Simulation summary

| Compound | Space group | Case | Theory | Remark | Result |
|---|---|---|---|---|---|
| OH-terminated amorphous InGaZnO$_4$ (6.9 OH/nm²) | - | reaction O-Hf(NMe2)3* + H2O → O-Hf(NMe2)2(OH)* + HNMe2 (co-reactant's ligand exchange; following O-H* + Hf(NMe2)4 → O-Hf(NMe2)3* + HNMe2; the grafted Hf is bonded to one O and one OH of the surface), lateral cell area of 1.16 nm² | HSE06-D3(BJ)//r²SCAN+rVV10 | r2SCAN+rVV10 missed its lab check on barriers; a barrierless path may exist; a higher saddle may lie on the way; one patch of a glass that a learned potential made; other bonds change too; the saddle covers only a later part of the step; the saddle covers only part of the step | reverse barrier (from the adsorbed products) 0.76 eV |
| cubic boron nitride | - | C–Mg defect pair (C$_{B}$–Mg$_{B}$), charge 0, atom: N with 1 C at 1.43 Å, 2 B at 1.55 Å and 1 Mg at 1.84 Å, 1.4 Å from the defect | r²SCAN ΔSCF | such values missed their lab check | core-level N 1s binding-energy shift (relative to the perfect crystal) -0.06 eV; initial-state part of the N 1s shift (relative to the perfect crystal) -0.23 eV; final-state (screening) part of the N 1s shift (relative to the perfect crystal) 0.17 eV |
| indium zinc oxide (amorphous, 1 In per 2 Zn) | - | O atom (bonded to 2 In and 2 Zn; 3.42 Å from the defect) at an O vacancy holding two H (charge 0; as two H on metals; the missing O was bonded to 2 In and 1 Zn; nearest metals Zn at 1.8 Å, In at 1.9 Å, In at 2.4 Å, In at 3.1 Å and Zn at 3.6 Å) | HSE06 on r²SCAN geometries | such values missed their lab check; a learned potential made the glass | quadrupole coupling C_Q of ¹⁷O 1.61 MHz |
| bare Rh(111) | - | ordered monolayer of the phosphonic acid C6H7O3P (R-PO(OH)2 → RPO3H* + ½ H2, R = phenyl), 4.6 molecules per nm², 2 per cell | rev-vdW-DF2 | - | mean number of bonds to the surface 2.5 per molecule; mean bond length from the molecule's O to the surface's Rh 2.21 Å |
| rearranged form of amorphous HfO2 with F, then modified (O replaced by 2 F: 0.8 per nm²) | - | recoil ejection of HfF from the surface, kick along the outward normal to the group HfF as a whole, which has 2 Hf-O and 5 Hf-F bonds to the surface and whose Hf lies 1.77 Å below the highest atom, 1.19 nm² cell at 0 K | r2SCAN | a learned potential made the glass; on a coarse k-mesh that may miss the band edges | calculated band gap of the slab (before the kick) 4.28 eV |
| bare Ru(10-10) | - | ordered monolayer of the thiol C12H26S (R-SH → RS* + ½ H2, R = dodecyl), 4.36 molecules per nm², 1 per cell | rev-vdW-DF2 | this kind of calculation missed its lab check | monolayer thickness (from the uncoated surface's top atom to the molecules', not counting H) 13.5 Å |
| reaction Cu(acac)2* → Cu(acac)* + acac* on Al-terminated θ-CuAl$_2$(001) precovered with 5.5 C$_2$H$_5$ per nm² | - | 1.83 nm² cell, acac: acetylacetonate | harmonic transition-state theory on rev-vdW-DF2 | this method missed its lab check on clean surfaces' barriers; the surface itself rearranges; the layer rearranges into a higher form than its reference, and a lower one may exist; an adsorbed state may be short-lived; it may split as it lands; may be too fast, as any rise to the separated fragments isn't counted | log10 of the forward rate constant in s⁻¹ (200 °C) 12.8; log10 of the forward rate constant in s⁻¹ (300 °C) 13.0; log10 of the forward rate constant in s⁻¹ (400 °C) 13.1 |
| H_i in a-Ga$_2$O$_3$ | - | sample mean | r²SCAN + transition-state theory | a learned potential made the glass; the activation energy is too high, to judge by measurements | log10 of the defect's diffusivity in cm²/s (charge +1, at 100 °C) -17.8; log10 of the defect's diffusivity in cm²/s (charge +1, at 200 °C) -14.4; log10 of the defect's diffusivity in cm²/s (charge +1, at 300 °C) -12.2; log10 of the defect's diffusivity in cm²/s (charge +1, at 400 °C) -10.6 |
| 2H-molybdenum disulphide | P6$_3$/mmc, #194 | Ta–H defect pair (Ta$_{Mo}$–H$_{i}$), 2H polytype, at the measured lattice, charge 0, C2v symmetry, local vibrational mode: the 4th highest of 4, mostly of atoms other than the defect's H, in a phonon gap | r2SCAN | its lab check passed, but had no case like this | harmonic wavenumber 247 cm-1 |
| YAl$_3$N$_4$ | Cm, #8 | Sr-for-Y substitution (Sr$_{Y}$), chemically ordered alloy, elemental reservoirs (Δμ$_i$ = 0 for all species) | HSE06 | a hybrid suits this metal reservoir poorly; not checked against measurements | formation energy with Fermi level in mid gap 3.97 eV; most stable charge with Fermi level in mid gap -1 e; formation energy with Fermi level at valence band top (charge +3) 3.19 eV; formation energy with Fermi level at valence band top (charge +1) 4.20 eV; formation energy with Fermi level at valence band top (charge 0) 4.78 eV; formation energy with Fermi level at valence band top (charge -1) 5.84 eV |
| α-MoO$_3$(010) following HCl adsorption on the bare surface to θ = 1.5 nm⁻² | - | removal of one surface atom as H2O(g), A = 1.29 nm² per surface cell | RPBE//r²SCAN+rVV10 | not checked against measurements; an upper bound; the slab may be too thin | removal energy (at the easiest site found, with any ligands taken from the surface) 1.24 eV |
| the reaction Ni(tmeda)Cl2* → Ni(CH3N(CH3)CH2CHN(CH3)CH3)Cl2* + H* on Al/Ni-terminated NiAl(110) precovered with 5.5 C2H5 per nm² | - | 1.64 nm² cell, tmeda: tetramethylethylenediamine | harmonic transition-state theory on optB88-vdW//rev-vdW-DF2 | the same calculation in rev-vdW-DF2 missed its lab check on clean surfaces' barriers; the layer has a lower arrangement that the search missed; the layer rearranges into a higher form than its reference, and a lower one may exist; the search may have missed a lower arrangement of the layer; the barrier may be too low, as DFT didn't follow the whole path; only an estimate, as no saddle converged; may be too fast, as any rise to the separated fragments isn't counted | log10 of the forward rate constant in s⁻¹ (200 °C) -13.2; log10 of the forward rate constant in s⁻¹ (300 °C) -8.3; log10 of the forward rate constant in s⁻¹ (400 °C) -4.9; log10 of the reaction probability per collision from the gas (300 °C, if the layer doesn't block it) -15.2 |
| Mg$_3$CdTe$_4$ | P$\bar{4}$3m, #215 | Cu-for-Cd substitution (Cu$_{Cd}$), ordered alloy | HSE06 | this method missed its lab check on levels | emission width at 300 K (electron capture at charge 0) 0.28 eV |
| (Be, Sn) co-doped layered hexagonal AlN with 25% Be and 25% Sn on the cation sites, layers held flat | - | σ = 0, single SQS configuration, Al$_{24}$Be$_{12}$Sn$_{12}$N$_{48}$ | r²SCAN+rVV10 | - | volume per cation site 21.16 Å³; c/a ratio 1.408 |
| (2×1)-reconstructed diamond(100) surface, each dimer carbon bonded to a single H | - | etch step (*C)2(*CH)CH + H2O(g) → (*C)2(*CH)C(OH) + H2(g) (H2O replacing H), 1.01 nm² slab model | r²SCAN+rVV10 | - | length of the new C-O bond in the product 1.42 Å |
| aqueous-phase [Rh(C$_2$H$_8$N$_2$)(H$_2$O)$_4$]3+ | - | octahedral, singlet, ligand bound by 2 amine N; ligand, in any protonation state: ethylenediamine | B3LYP-D4/C-PCM with no outer waters | - | highest harmonic wavenumber 3780 cm-1 |
| V2N | P-31m | In migration by the vacancy mechanism, on V's site, paired with a vacancy of V | PBEsol on r²SCAN geometries | not checked against measurements; activation energies built on it missed their lab check | migration barrier (along [001]) 3.21 eV; upper bound on the migration barrier (in all three dimensions) 3.25 eV; top of the highest hop in which the guest moves (above the lowest guest-vacancy pair) 3.20 eV |
| polar orthorhombic (Pca21) Hf$_{0.75}$Zr$_{0.25}$O$_2$ with Ga on 6.25% of the cation sites and compensating vacancies on 1.56% of the O sites | - | no applied stress, Hf$_{23}$Zr$_7$Ga$_2$O$_{63}$ quasirandom supercell (one configuration), homogeneous reversal via polar-spacer layer interchange | r²SCAN+rVV10 | not checked against measurements | energy of the reversed state relative to the start, with the dopants left in place 20.3 meV per formula unit; spontaneous polarization (half the charge switched along c) 45.8 μC/cm² |
| diamond cubic Si | Fd-3m | Bi on Si's site next to Pt on Si's site, net spin 0 μB at charge +1 and 1 μB at charge 0 | HSE06 | the spin is unsure | transition level above valence band (+1/0) 0.52 eV; transition level below conduction band (+1/0) 0.62 eV |
| polar orthorhombic (Pca21) Hf$_{0.75}$Zr$_{0.25}$O$_2$ with La on 6.25% of the cation sites and compensating vacancies on 1.56% of the O sites | - | no applied stress, Hf$_{23}$Zr$_7$La$_2$O$_{63}$ quasirandom supercell (one configuration), homogeneous reversal via polar-spacer layer interchange | r²SCAN+rVV10 | not checked against measurements | switching barrier 63.4 meV per formula unit; energy of the reversed state relative to the start, with the dopants left in place 31.7 meV per formula unit; spontaneous polarization (half the charge switched along c) 46.5 μC/cm² |
| orthorhombic (Pca2_1) HfO$_2$(001) ferroelectric capacitor with Ti-terminated TiN(111) electrodes at zero bias | - | 8 cation planes thick, rock-salt TiN strained to fit the film, abrupt single-domain model, polarization counted from cubic fluorite, with 1/2 O added and 1/2 H added for each outermost cation at its top interface, polarized toward the top interface, planes counted from the interface that the polarization points away from | r²SCAN+rVV10 | not checked against measurements | density of states at the Fermi level in cation plane 1 0.24 per eV per cation; density of states at the Fermi level in cation plane 2 0.010 per eV per cation; density of states at the Fermi level in cation plane 3 0.0012 per eV per cation; density of states at the Fermi level in cation plane 4 0.00010 per eV per cation; density of states at the Fermi level in cation plane 5 7.1e-05 per eV per cation; density of states at the Fermi level in cation plane 6 0.00072 per eV per cation |
| O vacancy with 2 N replacing 2 neighboring O near the a-SiO$_2$/a-InGaZnO$_4$ interface (model 2) | - | depth in a-InGaZnO$_4$ = 3.2 Å, relative to interface 1 | r2SCAN | one site in one model; a metastable level in HSE06; the glass itself may hold the carrier; involves a charge at which two N have bonded as N2 or its anion; a nearby site is lower; a lower state of another sort isn't counted; the defect moves or rebonds away from this site; includes a wider rearrangement of the stack; an unsure charge correction; the same calculation in HSE06 missed its lab check | transition level above valence band of amorphous InGaZnO4 (+5/+4) 1.31 eV |
| a bilayer of ZrSSe (S-Zr-Se from the bottom) in AbC AcB stacking | - | sites lettered from the bottom, anions in capitals | HSE06 on r²SCAN+rVV10 geometries | not checked against measurements | calculated band gap 1.41 eV |
| Ta$_2$N (ditantalum nitride) | P$\bar{3}$1m, #162 | vacancy-mediated migration of Ir, substitutional on the Ta site, paired with a Ta vacancy, chemical potentials limited by the elemental phases or spontaneous vacancy formation, competing compounds neglected | optB86b-vdW on r²SCAN geometries | the same calculation in r2SCAN missed its lab check; diffusion in real samples may be far faster | activation energy of diffusion with equilibrium vacancies (Ta-rich) 5.39 eV; activation energy of diffusion with equilibrium vacancies (N-rich) 3.84 eV |
| clean 2×1-reconstructed Ge(001) surface | - | band of the rock of BH2 bonded to two Ge (mixed with the bend of GeH bonded to B and two Ge; one mode per cell) at the reacting site after the step BH3(g) → BH2* + H* (at the two atoms of one dimer (bare Ge and bare Ge)), A$_{cell}$ = 2.6 nm² | r²SCAN+rVV10 | other bonds also changed, which the equation doesn't show; the product may have lower forms | share of the named motion in the band 77 % |
| 2H-tungsten disulphide | P6$_3$/mmc, #194 | N-for-S substitution (N$_{S}$), C_3v-symmetric center with charge 0, 2H host at measured lattice parameters | RPBE | - | mean distance from N to 3 W neighbours (for the defect's N) 2.024 Å |
| amorphous In-Ga-Zn-O (In:Ga:Zn = 2:1:2) | - | H atom (neighbours In at 1.81 Å (which has 5 O), In at 1.94 Å (4 O); nearest O at 2.63 and 2.68 Å) at an O vacancy holding one H (charge +1; as H on metal; the missing O was bonded to 2 In and 1 Ga; nearest metals In at 2.0 Å, Ga at 2.0 Å, In at 2.1 Å, Ga at 3.2 Å and Zn at 3.6 Å) | LAK on r²SCAN geometries | such values missed their lab check, which had only other elements; a learned potential made the glass; includes a lasting rearrangement of the glass | quadrupole coupling C_Q of ²H 0.082 MHz; field-gradient asymmetry η 0.02 |
| HfSiO$_4$ (hafnium orthosilicate) | I4$_1$/amd, #141 | Si–Si defect pair (Si$_{Hf}$–Si$_{Hf}$), charge +2, spin 1, about C1 symmetry, nucleus: Si with 4 O at 1.60 to 1.70 Å, 1.7 Å from the atom with the most spin | PBEsol on HSE06 geometries | - | net spin on the atom (in its Voronoi cell) -0.006 electrons |
| GaN (gallium(III) nitride) | - | B–Ga defect pair (B$_{Ga}$–Ga$_{i}$), charge 0, spin 1/2, about Cs symmetry, nucleus: N with 1 B at 1.32 Å and 2 Ga at 1.88 Å, with the most spin | HSE06 | the sign means little, as η is near 1 | quadrupole coupling eQVzz/h of ¹⁴N -3.09 MHz; field-gradient asymmetry η 0.96 |
| unmodified RuO$_2$ (110) surface | - | ordered monolayer of the phosphonic acid C12H27O3P (R-PO(OH)2 → RPO3H* + H*, R = dodecyl, H* on a surface anion) | BEEF-vdW on rev-vdW-DF2 geometries | not checked against measurements; r2SCAN+rVV10's magnetism here may be an artefact; a small difference, which magnifies errors; at one density or more, not every molecule is bonded to the surface; at one density or more, protons moved, so the layer isn't quite the equation's product; at one density or more, without spin, though the layer may be magnetic; at one density or more, a proton has passed between the heads, so the equation gives their average form | reaction energy per added molecule (on going from 3.40 to 5.10 per nm², negative if favourable) -1.5 eV |
| amorphous In-Ga oxide (In:Ga = 1:1) | - | In atom (bonded to 7 O; to 6 O without the defect; 3.15 Å from the defect) at an O vacancy with one H 3.0 Å away (charge +1; as H on metal; the missing O was bonded to 2 In and 2 Ga; the metals nearest to the vacant site are In at 2.2 Å, Ga at 2.4 Å, Ga at 2.4 Å, In at 2.8 Å and Ga at 3.4 Å) | r2SCAN | not checked against measurements; a learned potential made the glass; without the cell's charged background, about 0.2 eV higher per unit of positive charge; with the core hole its sign may differ | initial-state In 1s binding-energy shift (relative to its element's mean in the defect-free film) 0.38 eV; initial-state In 1s binding-energy shift (relative to the same atom without the defect) 0.16 eV |
| the reactant complex of the gas-phase protolysis AlF3 + HBr → AlBrF2 + HF | - | singlet | r²SCAN-D4//ωB97X-D3(BJ) | not checked against measurements | enthalpy at 298 K relative to the separated reactants -49.2 kJ/mol |